Simulation summary

1. ReIr3Pt2 in P2/m: r²SCAN calculated density 21.86 g cm⁻³, energy above the convex hull of competing phases 62 meV per atom, E_coh per atom 6.78 eV atom⁻¹, DOS at the Fermi level 0.92 per eV per atom
2. HfMo7 in C2/m: r²SCAN calculated density 10.93 g cm⁻³, energy above the convex hull of competing phases 28 meV per atom, DOS at the Fermi level 0.45 per eV per atom
3. Nd3WO6(BO3) in P63: r²SCAN (remark: 4f levels left out) calculated E_gap 3.81 eV
4. TbYSb2 in P-3m1, (10-10) facet: r2SCAN+rVV10 surface energy 1.02 J/m^2
5. CsHf6Si6Sb4Te2 in I4/mmm: r2SCAN+rVV10 calculated E_gap 0.00 eV
6. La2Pd12P7 in P-6: r2SCAN+rVV10 ΔHf -0.77 eV atom⁻¹
7. PbSb2O6-type manganese antimonate, (0001) facet: r²SCAN surface energy 0.68 J/m^2
8. Pr2SiO4Te in Pbcm: r²SCAN (remark: 4f levels left out) calculated E_gap 2.49 eV
9. CoSc2SbI2 in R3m, spin-paired calculation: r2SCAN+rVV10 average volume per atom 26.9 Å³/atom
10. SrBr2 (strontium bromide) in Pa-3, (100) facet: r2SCAN+rVV10 surface energy 0.36 J/m^2
11. TiTa6MoP8 in Cmm2: PBEsol average volume per atom 15.2 Å³/atom
12. orthorhombic perovskite cesium lead chloride: HSE06 calculated smallest direct band-gap energy Eg,dir 3.13 eV, calculated SOC-corrected band gap 1.96 eV
13. Zr6RhGa in F4132: OFR2 net magnetization 0.00 μB per atom
14. LaOS in Cmce: the study of doping limits (r2SCAN, against HSE06's band edges) p-type pinning energy relative to the VBM -0.67 eV, E_CBM − E_pin for n-type doping 0.91 eV
15. Ti3B4 in Immm: PBEsol bulk modulus K 237 GPa
16. PbTiTeO6 in P312: r²SCAN shear modulus of elasticity 45 GPa, modulus of elasticity 117 GPa
17. Hf6TiN8 in Fm-3m: PBEsol ΔHf -1.84 eV atom⁻¹
18. La2CeYTi2O10 in Pm: r²SCAN (remark: the magnetic order is undecided) site magnetic moment (max.) 0.90 μ_B, volume magnetization μ0M 0.00 T
19. Mg2Al2Te2SeS2 in P-3m1: r2SCAN+rVV10 calculated density 3.74 g cm⁻³, energy above the convex hull of competing phases 12 meV per atom, E_coh per atom 3.91 eV atom⁻¹
20. CsNaLiSb in P21/m: r2SCAN+rVV10 ΔHf -0.62 eV atom⁻¹
21. CuMgZn8S9I in Pmc21: r2SCAN+rVV10 net magnetization 0.00 μB per atom
22. ZnIn2SiAs4 in I-4: r²SCAN calculated density 5.23 g cm⁻³, E_coh per atom 3.12 eV atom⁻¹
23. Ti6TaSnO in Pmn21, (011) facet: r²SCAN surface energy 2.05 J/m^2
24. Na2BiCu4O8 in I4/mmm: r²SCAN (remark: the magnetic order is undecided) site magnetic moment (max.) 0.47 μ_B, volume magnetization μ0M 0.06 T, magnitude of the spin polarisation of the Fermi-level density of states 90 %, ferromagnetic stabilization energy relative to the lowest competing magnetic order -21 meV per magnetic atom